| crystal | space group | system | functional | remark | cell spin magnetic moment [μ_B] | largest atomic spin magnetic moment [μ_B] |
|---|---|---|---|---|---|---|
| ZnCd3S4 | P-43m | neutral Zn vacancy, 32-atom cell | DFT-PBEsol | doubtful: the moment doesn't fit the electron count, so bands are partly filled on this k-mesh | 0.704 | 0.057 |
| beta-Si3N4 | P63/m, hexagonal | neutral nitrogen vacancy (VN) (site 2 of 2), periodic cell with 28 atoms | DFT-r2SCAN | - | 0.999 | 0.111 |
| ordered Ga0.75Al0.25N | Cmmm, orthorhombic | nitrogen-site carbon (CN) (next to 1 Al and 5 Ga), dopant: C, 25% | DFT (LDA) | doubtful | 0.065 | 0.031 |
| wurtzite MgS | - | sulfur-site arsenic (AsS), dopant: As, 2.78% | SCAN | - | 1 | 0.325 |
| SnPbSTe | R3m, rhombohedral | neutral tellurium vacancy (VTe), periodic cell with 28 atoms | mBJ | doubtful | 0.461 | 0.044 |
| Mg3Cd3SeTe5 | P3m1 | In substituting for Cd (site 2 of 3), 11.1% In | DFT-PBE | doubtful | 0.334 | 0.070 |
| GaSe | - | neutral gallium vacancy (VGa) in a sheet, periodic cell with 36 atoms | DFT-PBEsol | - | 0.998 | 0.017 |
| ordered Zr0.75Ti0.25O2 | Fmm2, orthorhombic | oxygen-site chlorine (ClO) (3-fold site), substituted fraction x = 1/16 | DFT-r2SCAN | - | 1 | 0.859 |